compound, space group, method, result
Sr₂CaCu₆(BO₃)₆, "C2, monoclinic", r2SCAN+U, distance between the nearest boron and oxygen atoms 1.36 Å; distance between the nearest copper and oxygen atoms 1.92 Å; distance between the nearest calcium and oxygen atoms 2.48 Å; distance between the nearest strontium and oxygen atoms 2.57 Å
K₄HCl₂F, "P2/m, monoclinic", r2SCAN+rVV10, number of 3p electrons per potassium atom in filled states 6.0; band center ε_3p − E_VBM of occupied K states -12.54 eV; number of 1s electrons per hydrogen atom in filled states 1.6; band center ε_1s − E_VBM of occupied H states -0.17 eV; number of 3p electrons per chlorine atom in filled states 5.8; band center ε_3p − E_VBM of occupied Cl states -2.14 eV
Ca₄Zn₃Al, "R-3m, rhombohedral", r²SCAN, EFG tensor eigenvalue V_zz for Al -0.05 ×10²¹ V/m²; electric field gradient asymmetry η at the aluminum nucleus 0.00; Al quadrupolar coupling constant C_Q (absolute value) 0.179 MHz; highest ν_NQR(Al) 0.054 MHz
BaLa₂WO₇, "P2₁/c, monoclinic", r2SCAN shifted to the HSE06 gap, n_∞ 2.12; optical dielectric constant 4.50; real part of the complex refractive index at 589 nm 2.18; Δn(λ → ∞) 0.024; birefringence at 589 nm 0.028; Abbe's number 28
SrCaGe2O6, C2/c, r²SCAN, m*_DOS (electrons) 0.44 m₀; effective density of states in the conduction band at 300 K 7.4e+18 per cm³; energy difference between the first and second conduction bands 1.45 eV; effective mass of a hole (m*_h) 3.0 m₀; hole density-of-states effective mass 3.5 m₀; VB effective density of states at 300 K 1.7e+20 per cm³
Sc₂Ru₃Sn₅, "I-43m, cubic", r²SCAN, number of 5p electrons per tin atom in filled states 2.6; band center ε_5p − E_F of occupied Sn states -2.88 eV
SmPdP, P63/mmc, r²SCAN, bare conduction-electron plasma energy E_p 2.81 eV; minimum unscreened plasma energy over polarizations 1.74 eV; first (lowest) plasmon energy 15.26 eV; percentage of solar radiation absorbed by an opaque slab 55 %; visible light transmittance of a 10 nm film 28 %; width of the hyperbolic region 0.23 eV
Pb₂MgO₂Cl₂, "C2/m, monoclinic", r2SCAN+rVV10, calculated smallest direct gap 3.15 eV; calculated SOC-corrected band gap 2.93 eV